Simulation summary

Within r²SCAN, the copper niobium oxide CuNb$_{3}$O$_{8}$ in P2$_{1}$/c is found to have an electron Fröhlich coupling constant of 2.80, an E$_{b}$ (electron polaron) of 192 meV and an effective mass of the electron polaron of 10 m_0.